Task: estimate the DFT (r2SCAN) result for Sc4SbN2S (P-6m2).
Answer: N quadrupolar coupling constant C_Q (absolute value) 0.046 MHz, highest zero-field quadrupole resonance frequency of the N nuclei 0.035 MHz, V_zz at the S nucleus 3.20 ×10²¹ V/m², EFG asymmetry parameter η at the S site 0.00, S quadrupolar coupling constant C_Q (absolute value) 5.38 MHz and highest zero-field quadrupole resonance frequency of the S nuclei 2.69 MHz

Task: estimate the r2SCAN+rVV10 result for KLuBeTe3 (Cmcm).
Answer: Lu quadrupolar coupling constant C_Q (absolute value) 713 MHz, highest zero-field quadrupole resonance frequency of the Lu nuclei 150 MHz, V_zz at the Be nucleus -0.24 ×10²¹ V/m², EFG asymmetry parameter η at the Be site 0.86, Be quadrupolar coupling constant C_Q (absolute value) 0.304 MHz and highest zero-field quadrupole resonance frequency of the Be nuclei 0.169 MHz